Formula	Symmetry	Method	Magnetization M [Bohr magnetons per atom]
scandium indium oxide ScIn5O8	R-3m, No. 166	r2SCAN+rVV10	0.0
ZrTi intermetallic	P-6m2, No. 187	r²SCAN	0.0